Computed values

| Formula | System | Theory | Remark | Result |
|---|---|---|---|---|
| amorphous multicomponent oxide with In, Ga and Zn cations in a mole ratio of 2:3:1 | In atom (bonded to 6 O; 2.54 Å from the defect) at interstitial H (charge -1; as a hydroxyl; nearest metals Ga at 2.5 Å, In at 2.5 Å, Ga at 2.6 Å, Ga at 3.0 Å and Ga at 3.0 Å) | r2SCAN meta-GGA | not checked against measurements; a learned potential made the glass; it may ionize in a larger cell; metals trap two of the electrons, and in HSE06 such forms are almost never as stable as charge +1; without the cell's charged background, about 0.2 eV higher per unit of positive charge; with the core hole its sign may differ | In 1s binding energy shift in the initial-state approximation, relative to the In mean in the pristine film 0.35 eV; defect-induced initial-state shift in the In 1s binding energy of the same atom 0.08 eV |
| gas-phase dissociation (CF3)2CHOH⁻ (rearranged) → CF3CH(CF2)OH + F⁻ | parent molecule: hexafluoroisopropanol | ωB97M-V//ωB97X-D3(BJ) | not checked against measurements | energy of dissociation at 0 K 2.18 eV |
| BN(C(CH3)(NCH3))(CH3) on Cu(111) | - | rev-vdW-DF2 | - | smallest bond length between B of the adsorbate and Cu of the surface 1.97 angstrom; smallest bond length between N of the adsorbate and Cu of the surface 2.04 angstrom; adsorbate B–N bond length 1.44 angstrom; longest N-C bond length in the adsorbate 1.47 angstrom; C–C bond distance in the adsorbate 1.50 angstrom |
| free-standing α-PbO2-type (Pbcn) SnO2(110) slab with 3 cation layers | clean slab, indexed to a 4.7 × 5.7 × 5.2 Å bulk cell | r2SCAN+rVV10 | not checked against measurements | mean bond distance from surface O to its 2 nearest-neighbor cations 2.00 angstrom; mean net Bader charge of surface O coordinated to 2 metal atoms -1.19 e; mean bond distance from surface O to its 3 nearest-neighbor cations 2.06 angstrom; mean net Bader charge of surface O coordinated to 3 metal atoms -1.27 e |
| elementary step *Al(Me-amd)I2 → *Al(Me-amd)I + *I on CoAl(110) (Al/Co-terminated) | Me-amd: N,N'-dimethylacetamidinate | harmonic transition-state theory on r2SCAN+rVV10//rev-vdW-DF2 | the same calculation in rev-vdW-DF2 missed its lab check on barriers; an adsorbate has partly split; the slab's lower magnetic state isn't used | base-10 logarithm of the forward reaction rate constant in s⁻¹ at 200 °C 10.4; base-10 logarithm of the forward reaction rate constant in s⁻¹ at 300 °C 10.8; base-10 logarithm of the forward reaction rate constant in s⁻¹ at 400 °C 11.1 |
| C6H6 elimination from gaseous Ru(C6H6)2⁺ yielding Ru(C6H6)⁺ | - | ωB97M-V//ωB97X-D3(BJ) | not checked against measurements | energy of dissociation at 0 K 2.69 eV |
| amorphous InGaZnO4 bearing 6.9 OH per nm², with adsorbed CO | coverage 0.86 per nm², reacted: CHO2 (with OH from the surface, on In and Zn) | rev-vdW-DF2//r2SCAN+rVV10 | not checked against measurements; one small patch, and a learned potential made the glass; the surface is metastable, as it has a lower form; other products may be lower | reactive chemisorption energy, gas-phase reference (negative = exothermic) -0.46 eV |
| amorphous multicomponent oxide with In, Ga and Zn cations in a mole ratio of 1:4:1 | O atom (bonded to 3 Ga; 2.33 Å from the defect) at interstitial H (charge +1; as a hydroxyl; nearest metals Ga at 2.5 Å, In at 2.7 Å, Ga at 2.8 Å, In at 3.1 Å and Ga at 3.2 Å) | r2SCAN meta-GGA | not checked against measurements; a learned potential made the glass; without the cell's charged background, about 0.2 eV higher per unit of positive charge; with the core hole its sign may differ | O 1s binding energy shift in the initial-state approximation, relative to the O mean in the pristine film 0.11 eV; defect-induced initial-state shift in the O 1s binding energy of the same atom 0.45 eV |
| SiH3 on Si-terminated tetragonal WSi2(112) | - | rev-vdW-DF2 | some starts fell apart, so it may be short-lived | nearest-neighbor distance from adsorbate Si to surface Si 2.35 angstrom; adsorbate Si–H bond length 1.50 angstrom |
| surface reaction SiCl2F(a) → SiClF(a) + Cl(a) on the Si termination of hexagonal MoSi2(10-11) | - | r2SCAN+rVV10//rev-vdW-DF2 | the same calculation in rev-vdW-DF2 missed its lab check; the saddle has no imaginary mode on a rigid slab | activation barrier relative to the adsorbed reactant 0.10 eV |
| gas-phase dissociative ionization e⁻ + SnCl3(NMe2) → SnCl2(NMe2) + Cl⁺ + 2 e⁻ | - | PBE0-D3(BJ)//ωB97X-D3(BJ) | not checked against measurements | thermochemical reaction threshold ΔE(0 K) 16.16 eV |
| cation-vacancy-compensated O-doped zinc blende Al0.83Sc0.17N (O on 12.5% of anion sites, vacancies on 4.17% of cation sites) | fully relaxed, single Al38Sc8N42O6 SQS | DFT (PBEsol) | not checked against measurements | a-axis lattice constant 4.437 angstrom |
| adsorbate-free CoSi2(111) cut to expose an intact Si-Co-Si sandwich layer | C atom (bonded to 3 C and Pt) of intact adsorbed Pt(MeCp)Me3, surface coverage 0.91 nm⁻² | r2SCAN+rVV10 | - | shortest C-C bond distance 1.40 angstrom; maximum bond distance r_max(C–C) 1.49 angstrom; internuclear distance of the carbon-platinum bond 2.36 angstrom; height h above the top non-H atom of the adsorbate-free slab 3.1 angstrom |
| a 3-atom Mo cluster on bare GaN(10-10) | lowest flat-lying form | r2SCAN+rVV10 | - | smallest Mo-Mo separation within the cluster 2.28 angstrom; nearest-neighbour distance to surface N 2.03 angstrom; Q_Bader of the cluster 0.96 e; Hirshfeld net spin population N↑ − N↓ of the cluster 1.5 μ_B; energy to detach the cluster from the support with its shape held frozen (positive if bound) 7.08 eV |
| gas-phase dissociation Ni(OMe)2⁻ → Ni(OMe)⁻ + OCH3 | - | ωB97M-V//ωB97X-D3(BJ) | not checked against measurements; a ground state's spin is unsure; an electronic state is unsure | energy of dissociation at 0 K 3.98 eV |
| β-Si3N4(0001) with 6.0 surface NH2 and 6.0 surface NH species per square nanometre | reaction N-W(NtBu)2(NMe2)* + NH3 → N-W(NtBu)2(NH2)* + HNMe2 (co-reactant's ligand exchange; following N-H* + W(NtBu)2(NMe2)2 → N-W(NtBu)2(NMe2)* + HNMe2; the grafted W is bonded to one NH of the surface), 1.50 nm² surface cell | rev-vdW-DF2//r2SCAN+rVV10 | not checked against measurements | adsorption energy before reaction (negative if bound) -0.26 eV; reaction energy after desorption of the gaseous product, relative to the separated reactants 0.34 eV; overall reaction energy at the best site found, separated reactants to separated products 0.25 eV; reaction energy excluding product desorption (separated reactants to adsorbed products) -0.01 eV; ΔE_des of the gaseous product 0.34 eV |
| rock salt Al0.75Sc0.25N with Si on 18.8% of the cation sites and compensating vacancies on 6.25% of the cation sites | stress-free, one quasi-random Al24Sc12Si9N48 cell | r2SCAN+rVV10 | - | effective CN of Al 5.5; d_mean(Al), bond length 2.029 angstrom; effective CN of Sc 5.7; d_mean(Sc), bond length 2.153 angstrom; effective CN of Si 4.9; d_mean(Si), bond length 1.881 angstrom |
| fluorinated wurtzite ZnO (10-10) surface with an F coverage of 11.9 nm⁻² | ligand transfer F* + HCOOH → HCOO* + HF, which hands HCOO to a top Zn atom (originally bonded to 4 F and 1 O), 1.34 nm² surface cell | rev-vdW-DF2//r2SCAN+rVV10 | not checked against measurements; the surface is metastable, as it has a lower form | adsorption energy before reaction (negative if bound) -0.92 eV; ΔEr from isolated reactants to desorbed products -0.10 eV; E(adsorbed products) − E(separated reactants) -0.45 eV; energy change on desorption of the gaseous product 0.35 eV |
| two-atom system of uncharged H and Ge in free space | lowest potential curve found, separated-atom asymptote set to zero | scalar-relativistic LDA | not checked against measurements | interatomic potential at 0.6 Å 42.63 eV; interatomic potential at 0.7 Å 25.14 eV; interatomic potential at 0.8 Å 14.28 eV; interatomic potential at 0.9 Å 7.407 eV; interatomic potential at 1 Å 3.048 eV; interatomic potential at 1.1 Å 0.305 eV |
| wurtzite AlN co-doped with Zn (8.33% of cation sites) and Ge (8.33% of cation sites) | fully relaxed, single Al40Zn4Ge4N48 SQS | r2SCAN+rVV10 | - | static relative permittivity εr normal to c at constant strain 8.20; εzz (static, z ∥ c) at constant strain 9.60 |
| otherwise uncovered (110) surface of GaAs | reaction C2H5* → H* + C2H4(g) (β-hydride elimination; the group's β H atom goes to a surface As atom that is bonded to its site) at two bonded surface atoms (Ga-C2H5 and bare As), 1.35 nm² surface cell | transition-state theory on HSE06-D3(BJ)//r2SCAN+rVV10 | not checked against measurements | log10(k/s⁻¹) at 400 °C 2.3; log10(k/s⁻¹) at 550 °C 4.2; log10(k/s⁻¹) at 700 °C 5.5 |
| bare Co(0001) slab | reaction [C2H5O]* + Hf(NMe2)4 → NMe2* + [C2H5O]Hf(NMe2)3 (Hf(NMe2)4 = tetrakis(dimethylamido)hafnium) at a full inhibitor layer of ethanol (bound by EtOH → C2H5O* + ½ H2; 5.4 per nm²), less one molecule per cell,, 1.47 nm² supercell | optB88-vdW//r2SCAN+rVV10 | not checked against measurements; an unconfirmed saddle; the reference layer relaxed to a lower form | transition-state energy referenced to the reactants at infinite separation 0.80 eV; activation energy Ea referenced to the adsorbed state 1.63 eV |
| wurtzite AlN with 4.17% Ca on the cation sublattice and 4.17% O on the anion sublattice | fully relaxed, single Al46Ca2N46O2 SQS | HSE06 hybrid DFT | the same calculation in r2SCAN+rVV10 missed its lab check | k_t² 8.3 % |
| amorphous In-Zn oxide (In:Zn = 1:1) | O atom (bonded to 3 In and 1 Zn; to 2 In and 1 Zn without the defect; 2.63 Å from the defect) at interstitial H (charge -1; as H on metal; nearest metals Zn at 1.6 Å, Zn at 1.8 Å, In at 2.6 Å, In at 2.8 Å and Zn at 3.2 Å) | r2SCAN meta-GGA | such values missed their lab check; a learned potential made the glass; usually not the lowest form at this charge; includes a lasting rearrangement of the glass | ¹⁷O quadrupole coupling constant (C_Q) -2.08 MHz; quadrupolar asymmetry parameter ηQ 0.82 |